r²SCAN+rVV10 shifted to the HSE06 gap run on VF5 in Pnma finished: onset of direct absorption at 1 per μm = 5.18 eV, computed onset above band gap = 0.39 eV, onset of direct absorption at 10 per μm = 5.27 eV, direct absorption at 589 nm = 0.00 per μm, efficiency of an ideal solar cell 0.5 μm thick by direct absorption = 0.0 %
r²SCAN run on tetragonal Zr2MnGa in P4/mmm, no. 123 finished: computed band gap = 0.00 eV
r²SCAN run on TiNb2Ga4 in I4/mmm finished: unscreened plasma energy of free electrons = 2.24 eV, lowest plasmon = 16.61 eV, sunlight absorbed by an opaque piece = 45 %, daylight through a 10 nm film = 22 %, width of hyperbolic range = 0.00 eV, mean interband ε2 from 800 to 2500 nm = 39
r²SCAN run on monoclinic K4U3O8(AsO4)2 in P21/c, no. 14 finished: electron density of states mass = 25 m_e, effective density of conduction states at 300 K = 3.2e+21 per cm³, distance to the next conduction band = 0.00 eV, hole mass = 11 m_e, hole density of states mass = 12 m_e, effective density of valence states at 300 K = 1.1e+21 per cm³
r²SCAN run on monoclinic Ba8CaAu4 in C2/m, no. 12 finished: volume = 49.1 Å³ per atom
r²SCAN run on tetragonal MoPd5Au4 in P4/mmm, no. 123 finished: formation energy = -0.09 eV per atom
r²SCAN run on orthorhombic HfZr2NiRh2Al3 in Amm2, no. 38 finished: wavelength (dip in reflectance) = 660 nm, reflectance (dip in reflectance) = 55 %
r²SCAN run on monoclinic Pd3Si in C2/m, no. 12 finished: shear modulus = 50.6 GPa, Young's modulus = 138 GPa, Poisson ratio = 0.36, density = 9.98 g/cm³, hydrostatic bulk modulus = 159 GPa, universal anisotropy index = 0.49; vs measured: Pd3Si (Fe3C type, Pnma): density = 10.12 g/cm³